Within PBEsol, the FeP<sub>4</sub>(010) surface [C222<sub>1</sub>] (thickness t = 10.1 Å) is found to have a WF of 4.52 eV.

the LaFeSn<sub>3</sub>(100) surface [I4mm] (thickness t = 4.7 Å) was studied in PBEsol, where its net spin moment equals 0.52 Bohr magnetons per atom.

Within HSE06, the (101) surface of ScTi2Ga4 [I4/mmm] (12.5 Å film) (remark: doubtful: it includes the strain energy of another functional's geometry) is found to have a surface energy σ of 1.57 J/m^2.

the BaRh<sub>2</sub>In(10-10) surface [P6<sub>3</sub>/mmc] (thickness t = 12.0 Å) was studied in HSE06, where its calculated electronic band gap equals 0.00 eV.

Within HSE06+D3(BJ), a sheet of NbSiSe [P4/nmm] (1 layer) (remark: doubtful) is found to have a WF of 4.59 eV.

BaSr<sub>2</sub>Cu<sub>3</sub>As<sub>3</sub> [R32] was studied in r2SCAN, where its mean density of states in a window of roughly ±0.4 eV centred on E<sub>F</sub> equals 0.195 states/eV per atom, its shear modulus (VRH average) equals 40.13 GPa, its Young's modulus (Voigt–Reuss–Hill average) equals 98.87 GPa, its energy relative to the composition-weighted average of SrCuAs and BaCuAs in their P-6m2 forms equals 10.56 meV per atom, its VRH Poisson's ratio equals 0.232 and its longitudinal sound velocity v<sub>l</sub> (polycrystalline) equals 4.471 km s⁻¹.

the Rh<sub>4</sub>Co<sub>5</sub>(100) surface [I4/mmm] (thickness t = 7.7 Å) was studied in HSE06 (remark: doubtful: the run may have ended in a false, metastable or unconverged electronic or spin state), where its mean density of states in a window of roughly ±0.2 eV centred on E<sub>F</sub> equals 0.389 states/eV per atom, its spin polarization around the Fermi energy equals -22.26 % and its maximum local spin moment equals 2.363 μB.

Within rev-vdW-DF2, a 2D sheet of Ti<sub>2</sub>Te<sub>2</sub>P [R-3m] (thickness 1 layer) is found to have a formation enthalpy of -0.89 eV atom⁻¹.

the Ti<sub>2</sub>GaGe<sub>3</sub>(010) surface [Amm2] (thickness t = 10.9 Å) was studied in PBEsol, where its WF equals 4.57 eV.

Within PBEsol, Y<sub>2</sub>ScAlO<sub>6</sub> [R-3] is found to have an incompressibility of 155 GPa.

An Al substitutional on B (AlB) in ZrCo<sub>2</sub>BSi [I4mm] (substitution level 1/5) was studied in GAM (remark: doubtful: it includes the strain energy of another functional's geometry), where its energy of substitution equals 1.64 eV.

Within HSE06, the HfTiAuCu(110) surface [P4mm] (thickness t = 4.6 Å) (remark: doubtful: it includes the strain energy of another functional's geometry) is found to have a surface energy σ of 1.77 J/m^2.

Within LDA, the IrCo<sub>3</sub>Ni<sub>2</sub>(11-20) surface [P3m1] (thickness t = 6.4 Å) is found to have a net spin moment of 1.10 Bohr magnetons per atom.

The (111) face of Cs2WBr6 (cesium hexabromotungstate(IV)) [Fm-3m, cubic] (6.1 Å film) was studied in BEEF-vdW, where its calculated electronic band gap equals 0.00 eV.

InGa<sub>4</sub>P<sub>4</sub>As [Cm] was studied in SCAN+rVV10 (remark: doubtful: it includes the strain energy of another functional's geometry), where its formation enthalpy equals -0.39 eV atom⁻¹.

Neutral antisite P on the In sublattice (PIn) in InAl<sub>3</sub>PAs<sub>3</sub> [Pmm2] (32 atoms per supercell) was studied in DD-RSH-CAM (remark: doubtful: the k-points may have missed a band edge, or a crossing of bands), where its calculated largest E<sub>g</sub> near the Fermi energy equals 0.693 eV and its calculated HOMO-LUMO energy gap ΔE<sub>HL</sub> equals 0.693 eV.

Within vdW-DF, Sc<sub>5</sub>P<sub>4</sub>O [I4] is found to have a mean density of states in a window of roughly ±0.4 eV centred on E<sub>F</sub> of 0.231 states/eV per atom.

Within r²SCAN+D3(BJ), the (100) surface of LaCuO3 [Pbcm] (8.0 Å film) is found to have an electron affinity of 4.15 eV.

Within r²SCAN+rVV10, the MnAu<sub>2</sub>Ag<sub>6</sub>(001) surface [C2/m] (thickness t = 12.1 Å) is found to have a net spin moment of 0.52 Bohr magnetons per atom.

Within r2SCAN, a neutral La-site vacancy (VLa) (site 2 of 3) in La<sub>5</sub>Ti<sub>2</sub>O<sub>12</sub> [C2/m] (38 atoms per supercell) is found to have a mean density of states in a window of roughly ±0.4 eV centred on E<sub>F</sub> of 0.899 states/eV per atom.

Within PBEsol, a neutral Zn-on-Ir antisite in ZrIr2Zn [Fm-3m] (32-atom cell, from the pure elements) is found to have a defect formation energy of 1.11 eV.

Within r²SCAN+rVV10+SOC, an As substitutional on Se (AsSe) in Pb<sub>2</sub>SnS<sub>2</sub>Se [P-3m1] (substitution level 1/4) (remark: doubtful: it includes the strain energy of another functional's geometry) is found to have an energy of substitution of 1.29 eV.

Within MACE-MPA-0 (machine-learned potential), Sr<sub>6</sub>ZrO<sub>8</sub> [Fm-3m] is found to have an incompressibility of 79 GPa.

A Co substitutional on Ni (CoNi) in Tb<sub>2</sub>NiAs<sub>2</sub> [P6<sub>3</sub>/mmc] (substitution level 1/6) was studied in PBEsol, where its mean density of states in a window of roughly ±0.4 eV centred on E<sub>F</sub> equals 2.641 states/eV per atom, its spin polarization around the Fermi energy equals -87.97 %, its total magnetic moment per cell equals 72.97 μB and its maximum local spin moment equals 5.893 μB.

Within SevenNet-0 (machine-learned potential), MnAlGe [I4mm] is found to have a shear modulus (VRH average) of 42.20 GPa, a Young's modulus (Voigt–Reuss–Hill average) of 114.2 GPa, an elastic modulus C<sub>11</sub> of 143.2 GPa, an elastic modulus C<sub>12</sub> of 116.5 GPa, an elastic modulus C<sub>13</sub> of 100.4 GPa and an elastic modulus C<sub>33</sub> of 279.6 GPa.

the PdNiAu<sub>2</sub>Sn<sub>6</sub>(010) surface [P2<sub>1</sub>/c] (thickness t = 9.6 Å) was studied in r2SCAN, where its average nearest-neighbor distance ⟨d<sub>NN</sub>⟩ equals 2.619 Å, its film thickness measured between the outermost atomic centers equals 8.361 Å and its shortest interatomic distance d<sub>min</sub> equals 2.463 Å.

Within PBEsol, a neutral Sc-site vacancy (VSc) (site 1 of 3) in YSc<sub>6</sub>N<sub>7</sub> [Immm] (28 atoms per supercell) is found to have a mean density of states in a window of roughly ±0.4 eV centred on E<sub>F</sub> of 0.380 states/eV per atom.

Within r2SCAN, a S substitutional on P (SP) (site 2 of 2) in ZrP [R3m] (substitution level 1/14) is found to have a unit-cell parameter a of 3.675 Å, a length of lattice vector c of 19.14 Å, a mean distance between the dopant and its 6 nearest neighbours of 2.603 Å and a lattice volume change on a per-atom basis of -0.307 %.

Zr<sub>2</sub>TiGa<sub>2</sub> [P4/mbm] was studied in r2SCAN, where its V/N equals 19.0 Å³ per atom.

the Ca<sub>2</sub>HfPbO<sub>6</sub>(010) surface [P2<sub>1</sub>/c] (thickness t = 11.6 Å) was studied in LDA, where its electron affinity equals 4.44 eV.

Within HSE06, the Sr<sub>3</sub>NBi(11-20) surface [P6<sub>3</sub>/mmc] (thickness t = 7.2 Å) is found to have an ionization potential (IP) of 2.48 eV.

Fe<sub>3</sub>Te<sub>8</sub> [R-3] was studied in r2SCAN, where its unit-cell parameter a equals 9.229 Å and its length of lattice vector c equals 11.01 Å.